Computed values

Compound	System	Functional	Remark	Binding energy offset of the zinc 2p3/2 photoemission peak from the substrate's own peak [eV]
bare wurtzite ZnO(10-10)	surface Zn atom (bonded to 3 O, and to Br of the adsorbate; level with the adsorbate-free surface's top heavy atom; Zn-O 1.94 to 2.08 Å, Zn-adsorbate Br 2.43 Å) beside reacted HBr (split into Br (on Zn) and H (on O)), coverage 0.75 per nm²	HSE06 ΔSCF on r2SCAN+rVV10 geometries	its lab check passed, but had no case like this; other products may be lower	0.90